Calculated properties

SnSiGe2 (Imm2), (110) surface, 11.8 Å film, hydrogen-capped by HSEsol => CBM depth below vacuum 3.33 eV
Li5ReN4 (Pmmn), (010) face, film thickness 10.0 Å by r2SCAN => CBM depth below vacuum 1.40 eV
Hg2SiS4 (I-42m), (101) face, film thickness 5.0 Å by PBEsol => CBM depth below vacuum 4.13 eV
HfZr2S6 (P-31m), two-dimensional (2D) nanosheet, 1-layer by HSE06+D3 => CBM depth below vacuum 5.02 eV
ordered Sr0.2Ca0.8S (C2/m), (110) face, film thickness 11.4 Å by HISS => CBM depth below vacuum 2.24 eV
Y2MnAsO8 (I-4m2), (100) face, film thickness 10.6 Å by HISS => CBM depth below vacuum 4.79 eV
Bi5SbSe2Te7 (Cm), two-dimensional (2D) nanosheet, 1-layer by LDA => CBM depth below vacuum 4.57 eV
ordered In0.4Ga0.2Al0.4Sb (I-4m2), (100) face, film thickness 8.9 Å by PBEsol => CBM depth below vacuum 4.06 eV
ordered Mg0.6Hg0.4Se (I-4m2), (100) face, film thickness 4.3 Å by BLYP+D3(BJ) => CBM depth below vacuum 3.50 eV
Cs2SnCl3Br (I4mm), (100) face, film thickness 5.5 Å by r2SCAN => CBM depth below vacuum 1.70 eV
CdSn2Te3 (I4/mmm), (100) surface, 4.4 Å film by WC => CBM depth below vacuum 4.03 eV
In4NP2As (Cm), (010) surface, 10.1 Å film by r2SCAN+rVV10 => CBM depth below vacuum 4.50 eV